According to GW (G0W0 from r2SCAN), Cu2CdGeTe2S2 [C2] has a QP renormalization factor Z_VBM of 0.68 and a Z_CBM of 0.74. According to DFT-r2SCAN, InPdSm [P6̄2m] has an In 5p electron count per atom (filled states) of 2.2 and an occupied In 5p band centre relative to E_F of -2.21 eV. At the DFT-r2SCAN level, Zn₃AuPtPdZr₃ [P6̄] shows a reflectance at 450 nm of 54 %, a reflectance at 550 nm of 57 %, a reflectance at 633 nm of 62 % and a reflectance at 650 nm of 61 %. At the DFT-r2SCAN level, V₃BiBa₂O₁₁ [P2₁/c] shows an electron m* at 3° relative to the a axis of 4.9 m0, an effective mass of electrons along the crystallographic b axis of 5.0 m0 and an electron effective mass at 3° from c* of 25 m0. According to DFT-r2SCAN, Cu₄Pd₅Fe [P4/mmm] has a nearest-neighbour bond length d(Pd–Cu) of 2.57 angstrom and a nearest-neighbour bond length d(Fe–Pd) of 2.59 angstrom. According to r2SCAN shifted to the HSE06 gap, YbCa₃N₂I₂ [P3m1] has a calculated onset–gap separation (E_onset − E_gap) of 0.04 eV, an E_onset (direct absorption, α = 10/μm) of 1.85 eV, an α_dir(589 nm) of 12 per μm and a limiting efficiency of a 0.5-micrometre-thick solar cell based on the direct absorption spectrum of 26.3 %. At the r2SCAN shifted to the HSE06 gap level, MgLa₂O₄ [Cmce] shows an E_onset (direct absorption, α = 1/μm) of 5.52 eV, a calculated onset–gap separation (E_onset − E_gap) of 0.85 eV, an E_onset (direct absorption, α = 10/μm) of 6.01 eV, an α_dir(589 nm) of 0.00 per μm and a limiting efficiency of a 0.5-micrometre-thick solar cell based on the direct absorption spectrum of 0.0 %. At the DFT-HSE06 level, Cr₂Cs₃Br₉ [P6₃/mmc] shows a maximum absolute local magnetic moment on Cr (atomic-sphere integration) of 2.89 μB. At the DFT-r2SCAN level, NbTiCP [P6̄m2] shows a wavelength of the dip in R(λ) of 410 nm and a dip reflectivity R_dip of 46 %. According to r2SCAN+rVV10, InHg₂RbCl₈ [P1̄] has a formation energy from the elements of -1.26 eV per atom. At the DFT-r2SCAN level, In₂BaSi₂ [Cmcm] shows a V_zz(Ba) of -4.46 ×10²¹ V/m², a Ba quadrupolar asymmetry parameter η_Q of 0.31, an absolute value of eQV_zz/h at the barium nucleus of 25.5 MHz, a highest Ba NQR frequency of 12.9 MHz, a V_zz(In) of 5.28 ×10²¹ V/m² and an In quadrupolar asymmetry parameter η_Q of 0.09. At the DFT-r2SCAN level, Rh₂PdSe₄ [Fd3̄m] shows a V/N of 20.1 Å^3/atom.